First-principles data

* orthorhombic KTaS₅ (potassium tantalum sulfide) (C222₁): r2SCAN+rVV10 formation energy -0.86 eV/atom
* orthorhombic Sr₆Au₂Pb intermetallic (Immm): r2SCAN formation energy -0.59 eV/atom
* NiAsS (P213): PBE magnetic moment 0.00 μB/atom
* orthorhombic Ce₂RhPt₄Si₃ (cerium rhodium platinum silicide) (Ibam): r2SCAN formation energy -1.15 eV/atom